According to r²SCAN, sigma-9 (114)[1-10] symmetric tilt grain boundary in bcc Mo containing Fe (one solute atom per 0.84 nm²) (remark: not checked against measurements) has an E_seg^FS (substitutional site in bulk Mo → as-cleaved surface site, negative = bound) of -0.81 eV.

According to r²SCAN, tantalum at the coincidence-lattice interface of molybdenum (110) with the (0001) face of β-phase Si3N4 (one solute atom per 1.05 nm², matched at 15:2 surface cells, rotated by 19.5°, Si3N4 strained by 3.6% and 1.5%) (remark: not checked against measurements; an idealized interface, with no sites tried inside the Si3N4) has a solute segregation energy to the free Mo fracture surface relative to a substitutional site in bulk Mo (negative if bound) of 0.01 eV.

According to r²SCAN, Cl at the Mo(110)/TiN(111) coincidence interface with Ti-terminated TiN (one solute atom per 0.98 nm², matched at 14:13 surface cells, rotated by 0.8°, TiN strained by 0.2% and -2.7%) (remark: not checked against measurements; an idealized interface, with no sites tried inside the TiN) has a solute segregation energy to the free Mo fracture surface relative to a substitutional site in bulk Mo (negative if bound) of -6.30 eV.